At the DFT-PBEsol level, ordered Sc$_{0.5}$Al$_{0.5}$N (R3m) (remark: without LO-TO splitting) shows a highest-frequency Γ mode without LO–TO splitting of 687 cm-1.
At the DFT-PBEsol level, LaScTa2O8 (Cm) (under biaxial strain of +1.5% in the (001) plane, other dimensions fixed) shows an average nearest-neighbour interatomic distance of 1.987 Å, a shortest Ta–neighbor distance in the first coordination shell of 1.833 Å and a longest center-to-vertex distance in the Ta coordination polyhedron of 2.153 Å.
According to optB88-vdW, KAuBr2 (P-3m1) has a reciprocal of the direction-averaged inverse hole effective mass of 1.003 m0.
According to DFT (r2SCAN), ordered Ti$_{0.5}$Zr$_{0.5}$O$_{2}$ (Cmmm) has a formation energy from the elements of -3.5 eV atom⁻¹. In experiments on ZrTiO4 (Pbcn), the formation enthalpy is -2024.1 kJ/mol (298 K).